Calculated properties

Zn on Ag's site in Ag2HgGeSeS3 in Cm was studied in the study of a defect (r2SCAN, against HSE06's band edges), where its defect formation enthalpy at mid-gap E_F under the growth conditions most favourable to the defect equals 0.18 eV.

Within the study of a defect (r2SCAN, against HSE06's band edges), a Cu-for-In substitution (Cu_{In}) in ordered In₀.₂₅Al₀.₇₅P in No. 215 is found to have a defect formation enthalpy at mid-gap E_F under the growth conditions most favourable to the defect of 1.51 eV.

A Sr interstitial (Srᵢ) in Ca₆HfO₈ in No. 225 was studied in the study of a defect (r2SCAN, against HSE06's band edges), where its defect formation enthalpy at mid-gap E_F under the growth conditions most favourable to the defect equals -2.52 eV and its energy to form the interstitial from its elemental reservoir at a mid-gap Fermi level equals -3.05 eV.

A Se interstitial (Seᵢ) in pyrochlore Sc₂Si₂O₇ was studied in the study of a defect (r2SCAN, against HSE06's band edges), where its defect formation enthalpy at mid-gap E_F under the growth conditions most favourable to the defect equals 9.82 eV and its energy to form the interstitial from its elemental reservoir at a mid-gap Fermi level equals 9.82 eV.

Within the study of a defect (r2SCAN, against HSE06's band edges), a F interstitial (Fᵢ) in Cu₂In₂SeS₃ in No. 5 is found to have a defect formation enthalpy at mid-gap E_F under the growth conditions most favourable to the defect of 0.88 eV and an energy to form the interstitial from its elemental reservoir at a mid-gap Fermi level of -2.27 eV.

A Fe interstitial (Feᵢ) in In₂WO₆ in No. 19 was studied in the study of a defect (r2SCAN, against HSE06's band edges), where its defect formation enthalpy at mid-gap E_F under the growth conditions most favourable to the defect equals -1.05 eV and its energy to form the interstitial from its elemental reservoir at a mid-gap Fermi level equals -1.84 eV.

A Mg-for-Ga substitution (Mg_{Ga}) in Ag₂Ga₂Se₃S in No. 5 was studied in the study of a defect (r2SCAN, against HSE06's band edges), where its defect formation enthalpy at mid-gap E_F under the growth conditions most favourable to the defect equals 0.45 eV.

Within the study of a defect (r2SCAN, against HSE06's band edges), a H interstitial (Hᵢ) in LiScSe₂ in No. 166 is found to have a defect formation enthalpy at mid-gap E_F under the growth conditions most favourable to the defect of 1.85 eV.

A N interstitial (Nᵢ) in Cu₂CdSnSe₃S in No. 8 was studied in the study of a defect (r2SCAN, against HSE06's band edges), where its defect formation enthalpy at mid-gap E_F under the growth conditions most favourable to the defect equals 3.80 eV and its energy to form the interstitial from its elemental reservoir at a mid-gap Fermi level equals 2.77 eV.

Within the study of a defect (r2SCAN, against HSE06's band edges), Cr on Bi's site in Bi12SnO20 in I23 is found to have a defect formation enthalpy at mid-gap E_F under the growth conditions most favourable to the defect of 1.65 eV.

A Mg interstitial (Mgᵢ) in YSc₃O₆ in No. 11 was studied in the study of a defect (r2SCAN, against HSE06's band edges), where its defect formation enthalpy at mid-gap E_F under the growth conditions most favourable to the defect equals -1.11 eV and its energy to form the interstitial from its elemental reservoir at a mid-gap Fermi level equals -1.11 eV.

Within the study of a defect (r2SCAN+rVV10, against HSE06's band edges), a vanadium-for-In substitution in ordered In₀.₂₅Al₀.₇₅Sb in No. 215 is found to have a defect formation enthalpy at mid-gap E_F under the growth conditions most favourable to the defect of 1.40 eV.

Within the study of a defect (r2SCAN, against HSE06's band edges), interstitial S in CaF2 in Pnma is found to have a defect formation enthalpy at mid-gap E_F under the growth conditions most favourable to the defect of 5.24 eV and an energy to form the interstitial from its elemental reservoir at a mid-gap Fermi level of 5.24 eV.

Within the study of a defect (r2SCAN, against HSE06's band edges), a Cr-for-Ga substitution (Cr_{Ga}) in wurtzite GaN is found to have a defect formation enthalpy at mid-gap E_F under the growth conditions most favourable to the defect of 0.95 eV.

Interstitial Pd in SnWO4 in Pnna was studied in the study of a defect (r2SCAN, against HSE06's band edges), where its defect formation enthalpy at mid-gap E_F under the growth conditions most favourable to the defect equals 2.81 eV and its energy to form the interstitial from its elemental reservoir at a mid-gap Fermi level equals 1.80 eV.

A Cd-for-In substitution (Cd_{In}) in β-InSe was studied in the study of a defect (r2SCAN+rVV10, against HSE06's band edges), where its defect formation enthalpy at mid-gap E_F under the growth conditions most favourable to the defect equals 0.65 eV.

An Al interstitial (Alᵢ) in Hf₂ON₂ in No. 1 was studied in the study of a defect (r2SCAN, against HSE06's band edges), where its defect formation enthalpy at mid-gap E_F under the growth conditions most favourable to the defect equals 2.19 eV and its energy to form the interstitial from its elemental reservoir at a mid-gap Fermi level equals 0.49 eV.

Within the study of a defect (r2SCAN+rVV10, against HSE06's band edges, with one trapped carrier's self-interaction removed), a Hg-for-As substitution (Hg_{As}) in anorpiment (As₂S₃) is found to have a defect formation enthalpy at mid-gap E_F under the growth conditions most favourable to the defect of 0.91 eV.

Within the study of a defect (r2SCAN+rVV10, against HSE06's band edges), a Ge-for-As substitution (Ge_{As}) in As₂O₃ in No. 4 is found to have a defect formation enthalpy at mid-gap E_F under the growth conditions most favourable to the defect of 1.23 eV.

Interstitial Al in Ru2Si3 in Pbcn was studied in the study of a defect (r2SCAN, against HSE06's band edges), where its defect formation enthalpy at mid-gap E_F under the growth conditions most favourable to the defect equals 1.58 eV and its energy to form the interstitial from its elemental reservoir at a mid-gap Fermi level equals 0.89 eV.

Within the study of a defect (r2SCAN, against HSE06's band edges), a Sb-for-Se substitution (Sb_{Se}) in Cu₂Al₂Se₃S in No. 5 is found to have a defect formation enthalpy at mid-gap E_F under the growth conditions most favourable to the defect of 1.41 eV.

Within the study of a defect (r2SCAN, against HSE06's band edges, with one trapped carrier's self-interaction removed), a Te-for-S substitution (Te_{S}) in rock-salt MgS is found to have a defect formation enthalpy at mid-gap E_F under the growth conditions most favourable to the defect of 1.06 eV.

A Ni interstitial (Niᵢ) in ordered Mg₀.₂Hg₀.₈S in No. 119 was studied in the study of a defect (r2SCAN+rVV10, against HSE06's band edges), where its defect formation enthalpy at mid-gap E_F under the growth conditions most favourable to the defect equals 0.95 eV and its energy to form the interstitial from its elemental reservoir at a mid-gap Fermi level equals 0.42 eV.

A Bi-for-Hf substitution (Bi_{Hf}) in Hf₇SiO₁₆ in No. 1 was studied in the study of a defect (r2SCAN, against HSE06's band edges), where its defect formation enthalpy at mid-gap E_F under the growth conditions most favourable to the defect equals 0.47 eV.

Interstitial Li in anatase TiO2 in I41/amd was studied in the study of a defect (r2SCAN, against HSE06's band edges), where its defect formation enthalpy at mid-gap E_F under the growth conditions most favourable to the defect equals -1.64 eV and its energy to form the interstitial from its elemental reservoir at a mid-gap Fermi level equals -3.40 eV.

Within the study of a defect (r2SCAN, against HSE06's band edges), Hg on Si's site in monoclinic Cu2SiS3 in Cc is found to have a defect formation enthalpy at mid-gap E_F under the growth conditions most favourable to the defect of 1.68 eV.

A Hg-for-In substitution (Hg_{In}) in InS in No. 58 was studied in the study of a defect (r2SCAN, against HSE06's band edges), where its defect formation enthalpy at mid-gap E_F under the growth conditions most favourable to the defect equals 0.91 eV.

Within the study of a defect (r2SCAN, against HSE06's band edges), Bi on Si's site in Zn2SiO4 in Pbca is found to have a defect formation enthalpy at mid-gap E_F under the growth conditions most favourable to the defect of 2.93 eV.

Within the study of a defect (r2SCAN+rVV10, against HSE06's band edges), a missing Te atom (v_{Te}) in ordered Cd₀.₈Zn₀.₂Te in No. 82 is found to have a defect formation enthalpy at mid-gap E_F under the growth conditions most favourable to the defect of 1.73 eV.

Within the study of a defect (r2SCAN, against HSE06's band edges), a Mg interstitial (Mgᵢ) in Ba₂CaO₃ in No. 164 is found to have a defect formation enthalpy at mid-gap E_F under the growth conditions most favourable to the defect of -1.56 eV and an energy to form the interstitial from its elemental reservoir at a mid-gap Fermi level of -2.05 eV.

Within the study of a defect (r2SCAN+rVV10, against HSE06's band edges), a H interstitial (Hᵢ) in tetradymite-type Bi₂Te₂Se is found to have a defect formation enthalpy at mid-gap E_F under the growth conditions most favourable to the defect of 1.47 eV.

Within the study of a defect (r2SCAN, against HSE06's band edges, with one trapped carrier's self-interaction removed), In on Si's site in forsterite (Mg2SiO4) in Pnma is found to have a defect formation enthalpy at mid-gap E_F under the growth conditions most favourable to the defect of 1.95 eV.